Computed values

When a surface Pd atom (bonded to 9 Pd, and to N and Ti of the adsorbate; 0.2 Å above the adsorbate-free surface's top heavy atom; one of 2 alike) beside the adsorbed product of the step Ti(NMe2)4 → Ti(NMe2)3* + NMe2* on adsorbate-free Pd(111) (coverage 0.95 per nm²) is calculated with r2SCAN ΔSCF on r2SCAN+rVV10 geometries (remark: its lab check passed, but had no case like this; the product may have lower forms), the binding energy of the Pd 3d5/2 photoemission line (zero at the Fermi level, calibrated using one measured line) is 335.46 eV, the XPS chemical shift of Pd 3d5/2 from the substrate component is 0.38 eV, the initial-state contribution to the Pd 3d5/2 core-level shift relative to the substrate peak is 0.30 eV and the ΔBE_final(Pd 3d5/2) vs. substrate peak is 0.08 eV.